HSE06@PBE predicts that the (110) surface of beta-Ga2O3 (space group C2/m) (6.0 Å film) has a calculated min. direct gap of 3.952 eV. In experiments on bulk Ga2O3 (β, C2/m), the smallest direct gap is 4.9 eV (ARPES). PBEsol+D3(BJ) gives the In2NAs (11-20) surface (space group P3m1) (film 7.7 angstroms in thickness) a calculated min. direct gap of 0.482 eV.